crystal	symmetry	theory	theoretical spin-resolved band gap (one channel) [eV]
MnU₂O₂Se₃	I4/mmm, tetragonal	HSE06	1.41
Cs₂ScTe₃O₁₂	R-3m, rhombohedral	HSE06	3.79